First-principles data

* Ca4DyO(BO3)3 (space group Cm): DFT (r2SCAN) (remark: signs depend on the cell's orientation) second harmonic generation (SHG) coefficient d12 1.79 pm/V, second harmonic generation (SHG) coefficient d32 1.15 pm/V, second harmonic generation (SHG) coefficient d13 -0.91 pm/V, second harmonic generation (SHG) coefficient d33 -0.67 pm/V, second harmonic generation (SHG) coefficient d11 -0.64 pm/V, second harmonic generation (SHG) coefficient d31 -0.56 pm/V
* half-Heusler TaRhSn: DFT (r2SCAN) (remark: signs depend on the cell's orientation) second harmonic generation (SHG) coefficient d14 81.4 pm/V
* Cu₃NbSeS₃ (space group R3m, No. 160): DFT (r2SCAN) (remark: signs depend on the cell's orientation) second harmonic generation (SHG) coefficient d33 8.54 pm/V, second harmonic generation (SHG) coefficient d31 -7.36 pm/V, second harmonic generation (SHG) coefficient d22 -5.27 pm/V
* melilite-type Ba₂ZnGe₂O₇: DFT (r2SCAN) (remark: signs depend on the cell's orientation) second harmonic generation (SHG) coefficient d14 -0.08 pm/V
* LaPtSbO6 (space group P312): DFT (r2SCAN) (remark: signs depend on the cell's orientation) second harmonic generation (SHG) coefficient d22 4.04 pm/V
* In₂TeS₅ (space group P1, No. 1): DFT (r2SCAN) (remark: signs depend on the cell's orientation) second harmonic generation (SHG) coefficient d16 5.77 pm/V, second harmonic generation (SHG) coefficient d14 4.04 pm/V, second harmonic generation (SHG) coefficient d22 -2.60 pm/V, second harmonic generation (SHG) coefficient d23 1.77 pm/V
* GeTa2O6 (space group Cc): DFT (r2SCAN) (remark: signs depend on the cell's orientation) second harmonic generation (SHG) coefficient d33 -3.58 pm/V, second harmonic generation (SHG) coefficient d13 -3.18 pm/V, second harmonic generation (SHG) coefficient d31 -2.76 pm/V, second harmonic generation (SHG) coefficient d11 -2.64 pm/V, second harmonic generation (SHG) coefficient d32 1.09 pm/V, second harmonic generation (SHG) coefficient d12 -0.46 pm/V
* MgHgCd₂Se₄ (space group I4̄2m, No. 121): DFT (r2SCAN) (remark: signs depend on the cell's orientation) second harmonic generation (SHG) coefficient d14 38.3 pm/V
* Ba₄Hf₃TiO₁₂ (space group Amm2, No. 38): DFT (r2SCAN) (remark: signs depend on the cell's orientation) second harmonic generation (SHG) coefficient d33 -2.65 pm/V, second harmonic generation (SHG) coefficient d31 -2.37 pm/V, second harmonic generation (SHG) coefficient d32 -0.14 pm/V
* AgGaSnSe₄ (space group I4̄, No. 82): DFT (r2SCAN) (remark: signs depend on the cell's orientation) second harmonic generation (SHG) coefficient d14 59.5 pm/V, second harmonic generation (SHG) coefficient d31 -11.5 pm/V
* CaYAl3O7 (space group P21): DFT (r2SCAN) (remark: signs depend on the cell's orientation) second harmonic generation (SHG) coefficient d14 0.29 pm/V, second harmonic generation (SHG) coefficient d22 0.28 pm/V, second harmonic generation (SHG) coefficient d23 -0.02 pm/V, second harmonic generation (SHG) coefficient d16 -0.01 pm/V
* NaNiIO₆ (space group P312, No. 149): DFT (r2SCAN) (remark: signs depend on the cell's orientation) second harmonic generation (SHG) coefficient d22 14.6 pm/V
* Bi₄GeS₇ (space group Cm, No. 8): DFT (r2SCAN) (remark: signs depend on the cell's orientation) second harmonic generation (SHG) coefficient d13 -49.0 pm/V, second harmonic generation (SHG) coefficient d32 33.5 pm/V, second harmonic generation (SHG) coefficient d33 31.4 pm/V, second harmonic generation (SHG) coefficient d12 -26.1 pm/V, second harmonic generation (SHG) coefficient d31 18.1 pm/V, second harmonic generation (SHG) coefficient d11 2.37 pm/V
* Nb₂FeNiSn₂ (space group I4̄2d, No. 122): DFT (r2SCAN) (remark: signs depend on the cell's orientation) second harmonic generation (SHG) coefficient d14 -197 pm/V
* Al₅P₃Se₃ (space group Pmm2, No. 25): DFT (r2SCAN) (remark: signs depend on the cell's orientation) second harmonic generation (SHG) coefficient d32 15.8 pm/V, second harmonic generation (SHG) coefficient d31 -13.6 pm/V, second harmonic generation (SHG) coefficient d33 -3.85 pm/V
* BaBi₂Al₂O₇ (space group R32, No. 155): DFT (r2SCAN) (remark: signs depend on the cell's orientation) second harmonic generation (SHG) coefficient d11 4.22 pm/V
* Ga₂Se₂S (space group Cc, No. 9): DFT (r2SCAN) (remark: signs depend on the cell's orientation) second harmonic generation (SHG) coefficient d33 -22.3 pm/V, second harmonic generation (SHG) coefficient d31 13.8 pm/V, second harmonic generation (SHG) coefficient d32 11.4 pm/V, second harmonic generation (SHG) coefficient d13 -7.70 pm/V, second harmonic generation (SHG) coefficient d11 -6.50 pm/V, second harmonic generation (SHG) coefficient d12 -0.17 pm/V
* lanthanum dimolybdate (La₂Mo₂O₉) (space group P1, No. 1): DFT (r2SCAN) (remark: signs depend on the cell's orientation) second harmonic generation (SHG) coefficient d22 0.74 pm/V, second harmonic generation (SHG) coefficient d32 -0.69 pm/V, second harmonic generation (SHG) coefficient d14 -0.64 pm/V, second harmonic generation (SHG) coefficient d16 -0.62 pm/V
* Sm₃AgSiS₇ (space group P6₃, No. 173): DFT (r2SCAN) (remark: signs depend on the cell's orientation) second harmonic generation (SHG) coefficient d33 -5.75 pm/V, second harmonic generation (SHG) coefficient d31 -1.50 pm/V
* Ag₂Ga₂Se₃S (space group C2, No. 5): DFT (r2SCAN) (remark: signs depend on the cell's orientation) second harmonic generation (SHG) coefficient d16 -27.6 pm/V, second harmonic generation (SHG) coefficient d14 22.7 pm/V, second harmonic generation (SHG) coefficient d23 21.9 pm/V, second harmonic generation (SHG) coefficient d22 -5.53 pm/V
* Zn3Sn2O7 (space group Cmc21): DFT (r2SCAN) (remark: signs depend on the cell's orientation) second harmonic generation (SHG) coefficient d33 -2.06 pm/V, second harmonic generation (SHG) coefficient d32 1.16 pm/V, second harmonic generation (SHG) coefficient d31 1.08 pm/V
* InGaTe3 (space group Cc): DFT (r2SCAN) (remark: signs depend on the cell's orientation) second harmonic generation (SHG) coefficient d33 276 pm/V, second harmonic generation (SHG) coefficient d12 121 pm/V, second harmonic generation (SHG) coefficient d32 -82.3 pm/V, second harmonic generation (SHG) coefficient d11 -68.8 pm/V, second harmonic generation (SHG) coefficient d31 -66.6 pm/V, second harmonic generation (SHG) coefficient d13 11.9 pm/V
* ScSbO₃ (space group R3m, No. 160): DFT (r2SCAN) (remark: signs depend on the cell's orientation) second harmonic generation (SHG) coefficient d33 5.85 pm/V, second harmonic generation (SHG) coefficient d31 3.53 pm/V, second harmonic generation (SHG) coefficient d22 3.16 pm/V
* Lu(CH₃ON)₂(HCO₂)₃ (space group C2, No. 5): DFT (r2SCAN) (remark: signs depend on the cell's orientation) second harmonic generation (SHG) coefficient d16 0.34 pm/V, second harmonic generation (SHG) coefficient d23 0.15 pm/V, second harmonic generation (SHG) coefficient d22 -0.12 pm/V, second harmonic generation (SHG) coefficient d14 0.00 pm/V